Simulation summary

According to DFT (PBEsol), TaCo (Cmcm) has a volume of 13.9 Å3/atom.
At the SevenNet-l3i5+D3(BJ) (machine-learned potential) level, In2ZnGeO6 (No. 164) shows a volume of 13.1 Å3/atom.
At the DFT (r2SCAN) level, SrAg6As2 (P4/mmm) (at 12 GPa) shows a volume of 17.9 Å3/atom.
At the rev-vdW-DF2 level, MnGeO2 (No. 36) ((010) biaxial strain, ε = +2%) shows a volume of 13.9 Å3/atom.